Simulation summary

## zircon-type ZrSiO4, Rh at the Si position, with the pure elements as reservoirs
hybrid DFT (HSE06) results
remark: a hybrid suits this metal reservoir poorly; not checked against measurements
defect formation energy with EF halfway between the VBM and CBM: 9.34 eV
energetically most favorable charge state, Fermi level halfway between VBM and CBM: -1 e
formation energy (charge +2, Fermi level at VBM): 7.19 eV
formation energy (charge +1, Fermi level at VBM): 7.72 eV
formation energy (charge 0, Fermi level at VBM): 9.43 eV
formation energy (charge -1, Fermi level at VBM): 12.57 eV

## Si2CN4 (Aea2), Rh on C's site, with the pure elements as reservoirs
r²SCAN with HSE06 band edges results
remark: not converged with the cell's size; not checked against measurements
defect formation energy with EF halfway between the VBM and CBM: 5.44 eV
energetically most favorable charge state, Fermi level halfway between VBM and CBM: -1 e

## GaAlSb2 (P-4m2, #115), Cl at the Sb position, an ordered alloy, with the pure elements as reservoirs
rev-vdW-DF2 with HSE06 band edges results
remark: not checked against measurements
defect formation energy with EF halfway between the VBM and CBM: 0.06 eV
energetically most favorable charge state, Fermi level halfway between VBM and CBM: 0.00 e

## orthorhombic Sb2Se3 (Pnma), Be on Sb's site, on the 4c site with 6 Se neighbours at a mean 2.95 Å, with the pure elements as reservoirs
rev-vdW-DF2 with HSE06 band edges results
remark: not checked against measurements
defect formation energy with EF halfway between the VBM and CBM: -0.03 eV
energetically most favorable charge state, Fermi level halfway between VBM and CBM: -1 e

## Ge4Se3S (P-1, #2), interstitial N, an ordered alloy, with the pure elements as reservoirs
rev-vdW-DF2 with HSE06 band edges results
remark: a lower state may be missing; not checked against measurements
defect formation energy with EF halfway between the VBM and CBM: 2.06 eV
energetically most favorable charge state, Fermi level halfway between VBM and CBM: -1 e

## In3AlAs4 (P-43m, #215), Be at the In position, an ordered alloy, with the pure elements as reservoirs
r²SCAN+rVV10 with HSE06 band edges results
remark: not checked against measurements
defect formation energy with EF halfway between the VBM and CBM: 0.72 eV
energetically most favorable charge state, Fermi level halfway between VBM and CBM: -1 e

## Al8SbAs7 (F-43m, #216), interstitial Li, an ordered alloy, with the pure elements as reservoirs
rev-vdW-DF2 with HSE06 band edges results
remark: a lower state may be missing; not checked against measurements
defect formation energy with EF halfway between the VBM and CBM: -0.50 eV
energetically most favorable charge state, Fermi level halfway between VBM and CBM: 1 e

## 2H-MoTe2 (P63/mmc, #194), interstitial Ti, with the pure elements as reservoirs
rev-vdW-DF2 with HSE06 band edges results
remark: a lower state may be missing; not checked against measurements
defect formation energy with EF halfway between the VBM and CBM: 0.61 eV
energetically most favorable charge state, Fermi level halfway between VBM and CBM: 0.00 e

## Al7BN8 (Cm, #8), interstitial Ag, an ordered alloy, with the pure elements as reservoirs
rev-vdW-DF2 with HSE06 band edges results
remark: a lower state may be missing; not checked against measurements
defect formation energy with EF halfway between the VBM and CBM: 4.89 eV
energetically most favorable charge state, Fermi level halfway between VBM and CBM: 1 e

## hexagonal GeO2, interstitial Au, with the pure elements as reservoirs
hybrid DFT (HSE06) results
remark: a lower state may be missing; not checked against measurements
defect formation energy with EF halfway between the VBM and CBM: 2.31 eV
energetically most favorable charge state, Fermi level halfway between VBM and CBM: 1 e
formation energy (charge +3, Fermi level at VBM): -2.46 eV
formation energy (charge +2, Fermi level at VBM): -1.80 eV
formation energy (charge +1, Fermi level at VBM): -0.48 eV
formation energy (charge -1, Fermi level at VBM): 8.62 eV

## zinc-blende ZnS, interstitial Fe, with the pure elements as reservoirs
hybrid DFT (HSE06) results
remark: a lower state may be missing; a hybrid suits this metal reservoir poorly; not checked against measurements
defect formation energy with EF halfway between the VBM and CBM: 1.98 eV
energetically most favorable charge state, Fermi level halfway between VBM and CBM: 1 e
formation energy (charge +2, Fermi level at VBM): -1.19 eV
formation energy (charge +1, Fermi level at VBM): 0.29 eV
formation energy (charge 0, Fermi level at VBM): 3.55 eV

## InAlP2 (P-4m2, #115), interstitial N, with the pure elements as reservoirs
r²SCAN with HSE06 band edges results
remark: a lower state may be missing; not checked against measurements
defect formation energy with EF halfway between the VBM and CBM: 1.68 eV
energetically most favorable charge state, Fermi level halfway between VBM and CBM: -1 e

## tetragonal BaTiO3, Ta at the Ba position, with the pure elements as reservoirs
hybrid DFT (HSE06) results
remark: the perfect host is probably unstable at 0 K; a hybrid suits this metal reservoir poorly; not checked against measurements
defect formation energy with EF halfway between the VBM and CBM: -0.27 eV

## GaAl3P4 (P-43m, #215), interstitial Ni, an ordered alloy, with the pure elements as reservoirs
rev-vdW-DF2 with HSE06 band edges results
remark: a lower state may be missing; not checked against measurements
defect formation energy with EF halfway between the VBM and CBM: 0.96 eV
energetically most favorable charge state, Fermi level halfway between VBM and CBM: 0.00 e

## As2Se3 (C2/m, #12), Nb at the As position, on the 4i site with 6 Se neighbours at a mean 2.68 Å, with the pure elements as reservoirs
hybrid DFT (HSE06) results
remark: a hybrid suits this metal reservoir poorly; not checked against measurements
defect formation energy with EF halfway between the VBM and CBM: -2.13 eV
energetically most favorable charge state, Fermi level halfway between VBM and CBM: 2 e
formation energy (charge +2, Fermi level at VBM): -3.15 eV
formation energy (charge +1, Fermi level at VBM): -2.54 eV
formation energy (charge 0, Fermi level at VBM): -1.80 eV
formation energy (charge -1, Fermi level at VBM): -1.01 eV

## YAG (Y3Al5O12), Fe at the Y position, with the pure elements as reservoirs
r²SCAN with HSE06 band edges results
remark: not checked against measurements
defect formation energy with EF halfway between the VBM and CBM: 7.21 eV
energetically most favorable charge state, Fermi level halfway between VBM and CBM: 0.00 e

## Dy2O3 (Ia-3, #206), Ru at the Dy position, on the 8a site with 6 O neighbours at a mean 2.28 Å, with the pure elements as reservoirs
hybrid DFT (HSE06) results
remark: a hybrid suits this metal reservoir poorly; the guest's 4f shell is frozen; not checked against measurements
defect formation energy with EF halfway between the VBM and CBM: 7.26 eV
energetically most favorable charge state, Fermi level halfway between VBM and CBM: 1 e
formation energy (charge +2, Fermi level at VBM): 2.68 eV
formation energy (charge +1, Fermi level at VBM): 4.53 eV
formation energy (charge 0, Fermi level at VBM): 7.43 eV
formation energy (charge -1, Fermi level at VBM): 11.35 eV

## Al2SbAs (P-4m2), C on As's site, an ordered alloy, with the pure elements as reservoirs
rev-vdW-DF2 with HSE06 band edges results
remark: not checked against measurements
defect formation energy with EF halfway between the VBM and CBM: 1.83 eV
energetically most favorable charge state, Fermi level halfway between VBM and CBM: -1 e

## Al4Sb3As (P-43m, #215), Pd at the Al position, an ordered alloy, with the pure elements as reservoirs
r²SCAN+rVV10 with HSE06 band edges results
remark: not checked against measurements
defect formation energy with EF halfway between the VBM and CBM: 1.74 eV
energetically most favorable charge state, Fermi level halfway between VBM and CBM: 0.00 e

## Ga7AlAs8 (F-43m, #216), Mn at the Ga position, an ordered alloy, on the 4a site with 4 As neighbours at a mean 2.46 Å, with the pure elements as reservoirs
rev-vdW-DF2 with HSE06 band edges results
remark: not checked against measurements
defect formation energy with EF halfway between the VBM and CBM: 1.14 eV
energetically most favorable charge state, Fermi level halfway between VBM and CBM: -1 e

## InAl3As4 (P-43m, #215), Re at the Al position, an ordered alloy, with the pure elements as reservoirs
rev-vdW-DF2 with HSE06 band edges results
remark: not checked against measurements
defect formation energy with EF halfway between the VBM and CBM: 4.02 eV
energetically most favorable charge state, Fermi level halfway between VBM and CBM: 0.00 e

## MgZnSe2 (P-4m2, #115), Sn at the Se position, an ordered alloy, with the pure elements as reservoirs
r²SCAN+rVV10 with HSE06 band edges results
remark: not checked against measurements
defect formation energy with EF halfway between the VBM and CBM: 4.55 eV
energetically most favorable charge state, Fermi level halfway between VBM and CBM: 0.00 e

## Pb2ZrTiO6 (R3m, #160), interstitial Pd, with the pure elements as reservoirs
r²SCAN with HSE06 band edges results
remark: a lower state may be missing; not checked against measurements
defect formation energy with EF halfway between the VBM and CBM: 2.33 eV
energetically most favorable charge state, Fermi level halfway between VBM and CBM: 2 e

## Mg3CdTe4 (P-43m), Hf on Mg's site, an ordered alloy, with the pure elements as reservoirs
hybrid DFT (HSE06) results
remark: a hybrid suits this metal reservoir poorly; not checked against measurements
defect formation energy with EF halfway between the VBM and CBM: 1.86 eV
energetically most favorable charge state, Fermi level halfway between VBM and CBM: 2 e
formation energy (charge +2, Fermi level at VBM): -0.90 eV
formation energy (charge +1, Fermi level at VBM): 0.52 eV
formation energy (charge 0, Fermi level at VBM): 2.82 eV
formation energy (charge -1, Fermi level at VBM): 5.41 eV